Computed values

* Ga4P2AsSb (No. 6), neutral vacancy on the Ga sublattice (next to 3 P and 1 Sb), 32-atom cell, μi = μi(pure element): DFT-PBEsol E_form 2.45 eV